At the GGA-PBEsol level, Mo$_2$Ti$_2$CN$_3$ [P3m1] shows a net magnetic moment μ of 0.10 μB/atom.
According to GGA-PBE, WCo$_2$ [P$\bar{3}$m1] has a net magnetic moment μ of 0.78 μB/atom.
At the r²SCAN level, MnP [P63/mmc] (remark: not the ground state) shows a net magnetic moment μ of 1.47 μB/atom. In the lab, MnP (Pnma) shows a saturation moment per atom of 0.645 μB (0 K).
According to GGA-PBE, HfFe$_6$Ga$_6$ [Immm] has a net magnetic moment μ of 0.78 μB/atom.
At the r²SCAN level, Li$_4$Nb$_3$Mn$_3$Te$_2$O$_{16}$ [Cm] ([010] axis strained by +2.4%, remaining dimensions unchanged) (remark: not the ground state) shows a net magnetic moment μ of 0.50 μB/atom.
At the GGA-PBEsol level, Mn$_2$Fe$_3$ [Fmmm] (-1.2% (001) biaxial strain) shows a net magnetic moment μ of 1.52 μB/atom.
At the RPBE level, Co3Cu3Sn2 [Amm2] (-4.5% biaxial strain in the (001) plane) shows a net magnetic moment μ of 0.37 μB/atom.
According to GGA-PBE, Fe$_3$SnSi [R3m] (+1% (0001) biaxial strain) has a net magnetic moment μ of 1.11 μB/atom.
According to GGA-PBEsol, HfZrMo$_2$O$_8$ [C222] has a net magnetic moment μ of 0.30 μB/atom.
At the AM05 level, Fe3Pd4Ni2Si3 [P-3m1] (on the lattice of Fe3Co4Ni2Si3) shows a net magnetic moment μ of 0.58 μB/atom.
At the GGA-PBE level, MoVS$_4$ [P$\bar{3}$m1] (uniaxial strain ε = -0.5% along [1$\bar{1}$00]) shows a net magnetic moment μ of 0.11 μB/atom.
According to PBE+U, Gd$_{10}$NiSb$_5$ [I422] has a net magnetic moment μ of 5.00 μB/atom.
According to r2SCAN+D3(BJ), H$_{12}$CuGeN$_2$O$_6$ [P$\bar{1}$] has a net magnetic moment μ of 0.05 μB/atom.
At the AM05 level, VNbO$_4$ [P2$_1$] (alternating spin-up and spin-down (001) planes) (remark: doubtful) shows a net magnetic moment μ of 0.00 μB/atom.
At the MS2 level, monoclinic HfO6RuSr2 [C2/m] (+4.5% (001) biaxial strain, out-of-plane dimension fixed) shows a net magnetic moment μ of 0.20 μB/atom.
According to GGA-PBEsol, TiVO$_4$ [Pc] (+1.5% (010) biaxial strain) has a net magnetic moment μ of 0.17 μB/atom.